DFT results

Compound, Symmetry, System, Theory, Remark, Result, observed
Cd₃NbAu₄, "P4/mmm, #123", -, hybrid DFT (HSE06), -, elastic constant C33 145.1 GPa; elastic constant C44 54.52 GPa; Poisson's ratio (Hill average) 0.356; longitudinal speed of sound in a polycrystal 3.501 km/s; transverse speed of sound in a polycrystal 1.656 km/s; elastic Debye temperature 209.9 K, -
ZnTe, P6422, -2% biaxial strain in the (10-10) plane, SG4, -, "hole mass (harmonic mean over directions) 0.109 m_e; energy relative to the unstrained cell 6.961 meV/atom; mean in-plane stress, positive in tension -2.200 GPa", unstrained ZnTe (F-43m): hole mass = 0.68 m_e
Sr₂FeMoO₆, "P4/mmm, #123", P4/mmm order with 67% unlike pairs, hybrid DFT (HSE06), doubtful, net moment 0.40 μB/atom, "Sr2FeMoO6 (tetragonal double perovskite, I4/m): saturation moment per atom = 0.37 μB (polycrystal, 8.8% Fe/Mo antisite disorder, magnetisation curve)"
Rh6SnPb, C2/m, Cmmm order, DFT-PBEsol, -, density of states within about 0.4 eV of the Fermi level 1.103 states/eV per atom, -
stannite-type Cu₂CdGeTe₄, -, +2% uniaxial strain along [001], DFT-PBEsol, -, volume 28.0 Å³/atom, -
Co₃PdNi₄, "C2/m, #12", -, DFT-PBEsol, -, volume 11.0 Å³/atom, -
Sb2Se2Te, R3m, +3.6% shear strain between [11-20] and [0001], r2SCAN+D3(BJ), -, calculated smallest direct gap 0.528 eV, -
CsAlS2, C2/c, -2.25% uniaxial strain along [010], GW (G0W0 from HSE06), -, calculated band gap 5.71 eV, -